We ran DFT-PBEsol on orthorhombic AlCd4 in No. 71 (remark: without LO-TO splitting) and found that its top optical phonon is 186 cm⁻¹.
When tetragonal Sc2PN in No. 123 (at 1.5 GPa) is calculated with rVV10 (remark: without LO-TO splitting), the top optical phonon is 440 cm⁻¹.